Q: What does r2SCAN give for a (110) slab of BaGa₂Al₄ in Cmmm, No. 65 (8.6 Å thick layer)?
A: The surface energy per unit area is 0.67 J/m2.

Q: What does r2SCAN+rVV10 give for a (001) slab of CrRu₃ in Pmmn, No. 59 (4.6 Å thick layer)?
A: The surface energy per unit area is 3.14 J/m2.

Q: What does LDA give for a (112̄0) slab of AlB2-type chromium diboride (4.4 Å thick layer) (remark: doubtful: it includes the strain energy of another functional's geometry)?
A: The surface energy per unit area is 3.21 J/m2.

Q: What does r2SCAN+SOC give for a (112̄0) slab of Y₂ScN₃ in P3̄m1, No. 164 (6.7 Å thick layer) (remark: doubtful: it includes the strain energy of another functional's geometry)?
A: The surface energy per unit area is 2.22 J/m2.

Q: What does HSE06 give for a (010) slab of double perovskite Ca₂AlTaO₆ (5.4 Å thick layer)?
A: The surface energy per unit area is 1.22 J/m2.

Task: estimate the BEEF-vdW result for the (110) surface of Ru4CuAl5 in P4/mmm (8.5 Å film) (remark: doubtful: it includes the strain energy of another functional's geometry).
Answer: surface energy per unit area 2.09 J/m2

Task: estimate the PBEsol result for the (100) surface of Cs2OsCl5Br in I4mm (14.6 Å film).
Answer: surface energy per unit area 0.11 J/m2

Q: What does r2SCAN+SOC give for a (100) slab of Sc₅SbSe₅ in C2/m, No. 12 (5.8 Å thick layer) (remark: doubtful: it includes the strain energy of another functional's geometry)?
A: The surface energy per unit area is 1.40 J/m2.

Q: What does rev-vdW-DF2 give for a (100) slab of YPd₂Sn₂ in P4/nmm, No. 129 (6.6 Å thick layer) (remark: doubtful: it includes the strain energy of another functional's geometry)?
A: The surface energy per unit area is 1.12 J/m2.

Q: What does r2SCAN give for a (010) slab of Y₆RuRh₅ in Cmmm, No. 65 (14.3 Å thick layer)?
A: The surface energy per unit area is 1.44 J/m2.

Task: estimate the PBEsol result for a (100) slab of LaRh₂B₂N in I4/mmm, No. 139 (7.7 Å thick layer).
Answer: surface energy per unit area 2.13 J/m2

Q: What does rMS-RPBEl give for a (010) slab of MnIr₅ in Cmmm, No. 65 (22.7 Å thick layer) (remark: doubtful: it includes the strain energy of another functional's geometry)?
A: The surface energy per unit area is 3.10 J/m2.

Task: estimate the PBEsol result for a (112̄0) slab of MnFe in P6̄m2, No. 187 (7.3 Å thick layer) (remark: doubtful).
Answer: surface energy per unit area 3.51 J/m2

Q: What does EAM (force field) give for a (010) slab of NiCu₄Al₂ in Cm, No. 8 (3.6 Å thick layer)?
A: The surface energy per unit area is 1.52 J/m2.

Task: estimate the HSE06 result for a (100) slab of ZrAuAl₂ in Cmcm, No. 63 (10.2 Å thick layer) (remark: doubtful: it includes the strain energy of another functional's geometry).
Answer: surface energy per unit area 1.72 J/m2

Q: What does PBEsol+SOC give for a (100) slab of CoNi₂Cu in I4/mmm, No. 139 (5.2 Å thick layer)?
A: The surface energy per unit area is 2.51 J/m2.

Q: What does PET-OMat-S (machine-learned potential) give for the (001) surface of Y6AuAg5 in P2/m (22.8 Å film)?
A: The surface energy per unit area is 0.86 J/m2.

Task: estimate the BLYP result for a (010) slab of Sc₂IrCoGa₄ in Amm2, No. 38 (6.1 Å thick layer) (remark: doubtful: it includes the strain energy of another functional's geometry).
Answer: surface energy per unit area 1.16 J/m2

Task: estimate the HISS result for a (010) slab of Zr₅In in Cmmm, No. 65 (6.8 Å thick layer) (remark: doubtful: it includes the strain energy of another functional's geometry).
Answer: surface energy per unit area 1.96 J/m2

Q: What does PET-MAD-S 1.6 (machine-learned potential) give for a (112̄0) slab of AlB₃As₄ in R3m, No. 160 (7.0 Å thick layer)?
A: The surface energy per unit area is 0.96 J/m2.

Task: estimate the PBEsol+D3(BJ) result for the (010) surface of BeZn3SeTe3 in Cm (4.1 Å film) (remark: doubtful: it includes the strain energy of another functional's geometry).
Answer: surface energy per unit area 0.57 J/m2

Q: What does r2SCAN give for a (100) slab of TaNi₄Ga in C2/m, No. 12 (8.5 Å thick layer)?
A: The surface energy per unit area is 1.97 J/m2.

Task: estimate the SCAN result for a (101̄0) slab of LiRhS₂ in P3̄m1, No. 164 (12.4 Å thick layer) (remark: doubtful: it includes the strain energy of another functional's geometry).
Answer: surface energy per unit area 1.00 J/m2

Q: What does HSE06 give for the (11-20) surface of KScSe2 in R3m (5.9 Å film)?
A: The surface energy per unit area is 0.57 J/m2.